Calculated properties

reaction Ru(CH2CHCHCH2)(PhEt)* → Ru(cyclo[C(CHCH3)CHCHCHCHCH])(CH2CHCHCH2)* + H* on Ru(0001), PhEt: ethylbenzene by harmonic transition-state theory on optB88-vdW//rev-vdW-DF2 (remark: the same calculation in rev-vdW-DF2 missed its lab check on barriers; a bond is so stretched that an adsorbate may be little more than its pieces; the barrier may be far too high, as the path may not begin at the reactant's lowest pose) → log10 of the forward rate constant in s⁻¹ (200 °C) 6.3, log10 of the forward rate constant in s⁻¹ (300 °C) 7.3, log10 of the forward rate constant in s⁻¹ (400 °C) 8.1
the reaction Ir(EtCp)(chd)* + O* → Ir(EtCp)* + cyclo[CH(O)CHCH2CH2CHCH]* on Ir(211) precovered with 7.7 O per nm², 1.82 nm² cell, chd: 1,3-cyclohexadiene by harmonic transition-state theory on rev-vdW-DF2 (remark: this method missed its lab check on clean surfaces' barriers; an adsorbate's ring lies on the surface, and has nearly left its metal; the barrier may be too high, as the path starts above the reactants' lowest state; the path may rise further; only an estimate, as no saddle converged; may be too fast, as any rise to the separated fragments isn't counted; further bonds break past the saddle) → log10 of the forward rate constant in s⁻¹ (200 °C, per site at unit coverages) -16.9, log10 of the forward rate constant in s⁻¹ (300 °C, per site at unit coverages) -11.1, log10 of the forward rate constant in s⁻¹ (400 °C, per site at unit coverages) -7.0
reaction Mo(CH2CHCH2)Cp(CO)2* → Mo(CH2CHCH2)(CO)2* + (Cp)* on Mo(321) by harmonic transition-state theory on optB88-vdW//rev-vdW-DF2 (remark: the same calculation in rev-vdW-DF2 missed its lab check on barriers; an adsorbate's ring lies on the surface, and has nearly left its metal) → log10 of the forward rate constant in s⁻¹ (200 °C) 8.4, log10 of the forward rate constant in s⁻¹ (300 °C) 9.3, log10 of the forward rate constant in s⁻¹ (400 °C) 9.9
the reaction O2* → 2 O* on Rh(111) precovered with 9.9 CO per nm², 1.01 nm² cell by harmonic transition-state theory on rev-vdW-DF2 (remark: this method missed its lab check on clean surfaces' barriers) → log10 of the forward rate constant in s⁻¹ (200 °C) 11.3, log10 of the forward rate constant in s⁻¹ (300 °C) 11.6, log10 of the forward rate constant in s⁻¹ (400 °C) 11.8, log10 of the backward rate constant in s⁻¹ (300 °C, per site at unit coverages) -7.5